DFT results

According to DFT (PBEsol), monoclinic BaInO6Ti2 [Cm] has a mean atomic volume of 15 Å³/atom.

According to hybrid DFT (HSE06), triclinic ordered CoPTe0.625Se0.375 [P1] (-1% biaxial strain parallel to (001)) has a mean atomic volume of 16 Å³/atom.